DFT results

Within r2SCANh, RhCu8La7O16 [P-1] is found to have a theoretical Eg^dir of 2.63 eV, a ρ_calc of 5.58 g/cm³ and a formation energy with respect to competing phases of 52 meV per atom.
Within HSE06 hybrid DFT, Sn5In2Zn5N12 [Cm] is found to have a theoretical band gap Eg of 0.60 eV.
Within r2SCAN+rVV10, MoSeCl [F-43m] is found to have a K0 of 69 GPa.
Within r2SCAN meta-GGA, Hf3Bi2Lu2O12 [P-1] is found to have a net spin moment of 0.00 μB/atom.
Within r2SCAN meta-GGA, GaKO2 [I-42d] is found to have a K0 of 69 GPa.
Within the study of doping limits (r2SCAN+rVV10, against HSE06's band edges), Ga3Mg6Li2NaTe12 [P1] is found to have a depth of the n-type pinning level below the bottom of the conduction band of 0.69 eV, an EF − EV at the p-type doping limit of 0.62 eV and a lesser of the p-type doping limit above EV and the n-type doping limit below EC of 0.62 eV.
BaSnO3 [P63/mmc] was studied in the study of doping limits (r2SCAN, against HSE06's band edges), where its EF − EV at the p-type doping limit equals 1.12 eV and its depth of the n-type pinning level below the bottom of the conduction band equals -0.39 eV.
The (113) surface of Pd3Pb3Bi4 [P4/m] was studied in r2SCAN meta-GGA, where its surface formation energy equals 0.49 J/m^2.
La5Se2S5 [C2/m] was studied in r2SCAN meta-GGA, where its formation energy per atom equals -2.43 eV/atom.
Within r2SCAN+rVV10, the (100) surface of CaP2O6N2H6 [P21/c] is found to have a surface formation energy of 0.78 J/m^2.
A (0001)-oriented surface of PtTe [R-3m] was studied in r2SCAN+D4, where its surface formation energy equals 0.29 J/m^2.
H at an interstitial site (H_i) in Sn2Sr3O7 [Cmc2_1] was studied in the study of a defect in HSE06 (on r2SCAN's structures), where its interstitial H donor level below the CBM (HSE06) equals 0.32 eV, its HSE06 defect acceptor level above the VBM equals 3.79 eV and its min(ET − EV, EC − ET) for the deepest defect level in HSE06 equals 0.32 eV.